DFT results

Task: estimate the LAK result for rhombohedral V<sub>2</sub>ZnMg<sub>3</sub>O<sub>8</sub> [R-3m, #166].
Answer: largest spin moment on one atom 1.039 μB

Q: What does HSE06+BSE give for n-butane (C<sub>4</sub>H<sub>10</sub>) (biaxial ε<sub>∥</sub> = -3.6%, (001) plane)?
A: The binding energy of the lowest direct exciton is 1.824 eV, the energy of the lowest bright exciton is 7.299 eV and the refractive index at 589 nm with excitons is 1.660.

Task: estimate the r2SCAN+rVV10 result for cubic CoCa<sub>8</sub> [Fm-3m, #225] (+1.5% uniaxial deformation along [110]) (remark: doubtful).
Answer: density of states within about 0.2 eV of the Fermi level 0.756 states/eV per atom

Q: What does GGA-PBEsol give for orthorhombic Zn<sub>3</sub>SeTe<sub>2</sub> [C222, #21]?
A: The volume is 23.4 Å³/atom.

Task: estimate the PBEsol+DMFT result for monoclinic In<sub>4</sub>Fe<sub>3</sub> [C2/m, #12] (external pressure of 4 GPa).
Answer: largest lasting moment of a d shell in the paramagnet 1.487 μB, largest instantaneous moment of a d shell 2.179 μB and mass enhancement of the quasiparticles 3.769

Task: estimate the HSE12s result for monoclinic SnCu<sub>4</sub>Pt<sub>3</sub> [C2/m, #12] (lattice parameters set to Pt<sub>3</sub>Pd<sub>4</sub>Sn values).
Answer: density of states within about 0.2 eV of the Fermi level 0.235 states/eV per atom

Task: estimate the HSE result for orthorhombic BiZnMg<sub>3</sub>CsAs<sub>2</sub> [Pmm2, #25].
Answer: calculated smallest direct gap 1.081 eV and hole mass (harmonic mean over directions) 0.308 m_e

Task: estimate the optB88-vdW result for NaHg [Cmcm] (at 1 GPa).
Answer: density of states within about 0.4 eV of the Fermi level 0.374 states/eV per atom